DFT results

Task: estimate the r²SCAN+rVV10 on rev-vdW-DF2 geometries result for an ordered monolayer of the thiol C12H23F3S (R-SH → RS* + ½ H2, R = 12,12,12-trifluorododecyl) on bare Cu(111) (4.55 molecules per nm², 1 per cell) (remark: not checked against measurements).
Answer: substrate work function before coating 4.96 eV